Calculated properties

Compound	Space group	System	Method	Remark	Result
tetragonal Mn1 Pt9 Zr2	P4/mmm, no. 123	N_i^{0}, 24-site supercell, all Δμ = 0 relative to the elemental phases	MACE-MPA-0 (machine-learned potential)	-	formation enthalpy 2.5 eV
orthorhombic Be1 S2 Zn1 (100) surface	Pmn2_1, no. 31	thickness t = 10.8 Å	HSE06 hybrid DFT	-	ionization potential (IP) 6.9 eV
hexagonal Cs1 Ir1 S2	P6_3/mmc, no. 194	-	r2SCAN+D3(BJ)	-	E_form -0.9 eV per atom
monoclinic As2 Ca2 Cd1 Zn1	P2/m, no. 10	-	r2SCAN meta-GGA	-	average volume per atom 24 A^3/atom
tetragonal barium tungstate (001) surface	-	thickness t = 12.5 Å	GGA-PBEsol	-	theoretical direct gap E_g,dir 4.593 eV
GaAl4B3N8	Cm	neutral N interstitial, 48-atom cell	r2SCAN+D3(BJ)-ATM	doubtful: the cell isn't fully relaxed	M_tot per cell 1 Bohr magnetons; largest on-site spin moment 0.246 Bohr magnetons
tetragonal Cu1 Ga1 Mg2 Se4	I-42m, no. 121	S_Se, 1-in-20 replacement	PET-OMat-S (machine-learned potential)	-	substitution energy E_sub -0.2 eV
tetragonal Ga1 Mn1 Ni1 Pd1	I-4m2, no. 119	-	HSE06 hybrid DFT	doubtful: it relaxed to a cell whose proportions differ from the given one's by over 8%	density of states N(E) averaged over approximately E_F ± 0.4 eV 0.256 states/eV per atom; degree of spin polarisation around E_F 2.13 %; largest on-site spin moment 4.261 Bohr magnetons
monoclinic Cd2 Hg1 Mg3 S8 Zn2	C2, no. 5	-	GGA-PBEsol	-	average volume per atom 23 A^3/atom
famatinite-type InGa3N4 (100) surface	-	thickness t = 11.6 Å	DFT-LDA	doubtful: it includes the strain energy of another functional's geometry	surface energy per unit area 2.5 J m⁻²
orthorhombic Br2 Cs1 F2 Rb1	Cmcm, no. 63	-	SevenNet-l3i5 (machine-learned potential)	-	E_form -1.9 eV per atom
monoclinic Ag1 Cd2 Cu3 I8	C2, no. 5	-	r2SCANh	doubtful: it includes the strain energy of another functional's geometry	mixing enthalpy with respect to I-42m Ag2CdI4 and I-42m Cu2CdI4 1.801 meV/atom